First-principles data

Crystal	Symmetry	System	Theory	Remark	Result
Sn2MnTe4	C2/m	-	MACE-MPA-0 (machine-learned potential)	-	V/N 30.9 Å^3/atom
ZrTi2In5	I4/mmm	-	PET-OMat-S (machine-learned potential)	-	E_f -0.20 eV atom⁻¹
SrO	P63/mmc	(10-11) surface, 6.0 Å film	DFT-PBEsol	-	surface energy per unit area 0.99 J m-2
CoFrBr3	#194	neutral Co-site vacancy, calculated in a cell of 30 atoms	HSEsol	-	theoretical ε(lowest unoccupied) − ε(highest occupied) 0.573 eV; M_tot per cell 17 μ_B; highest spin moment of any atom 2.858 μ_B
Sn2RhLa	#63	-	HSE12s	-	theoretical band gap Eg 0.00 eV
Ir6Al2B	Fm-3m	(111) surface, 18.1 Å film	DFT-PBEsol	-	surface energy per unit area 2.50 J m-2
Sn2Al2La3	#71	(010) face, 11.4 Å thick	DFT-HSE06	-	theoretical band gap Eg 0.00 eV
Al3VZr2	#166	neutral vanadium-site vacancy, 24-atom supercell, referenced to the pure elements	DFT-HSE06	doubtful: it includes the strain energy of another functional's geometry	defect formation enthalpy ΔHf 1.90 eV